{"compound": "aqueous [Ti(H3SiO4)(OH)5]²⁻", "system": "octahedral, singlet, ligand bound by 1 O, protonated at O ×3; ligand, in any protonation state: silicate", "method": "ωB97M-V/SMD//B3LYP-D4 with no outer waters", "Wiberg bond order from Ti to the ligand's O": 0.61, "lowest Wiberg bond order from Ti to hydroxide": 0.56, "highest Wiberg bond order from Ti to hydroxide": 0.75}
{"compound": "aqueous [TiO(NO3)(OH)(H2O)3] complex", "system": "distorted octahedral, singlet, ligand bound by 1 O; ligand, in any protonation state: nitrate", "method": "ωB97M-V/SMD//B3LYP-D4 with no outer waters", "Wiberg bond order from Ti to the ligand's O": 0.26, "Wiberg bond order from Ti to oxo": 1.96, "Wiberg bond order from Ti to hydroxide": 0.91, "lowest Wiberg bond order from Ti to water": 0.15, "highest Wiberg bond order from Ti to water": 0.36}
{"compound": "Ti(H3SiO4)(OH)2(H2O)3⁺ (aq)", "system": "distorted octahedral, singlet, ligand bound by 1 O, protonated at O ×3; ligand, in any protonation state: silicate", "method": "ωB97M-V/SMD//B3LYP-D4 with no outer waters", "Wiberg bond order from Ti to the ligand's O": 0.90, "lowest Wiberg bond order from Ti to hydroxide": 1.02, "highest Wiberg bond order from Ti to hydroxide": 1.06, "lowest Wiberg bond order from Ti to water": 0.27, "highest Wiberg bond order from Ti to water": 0.31}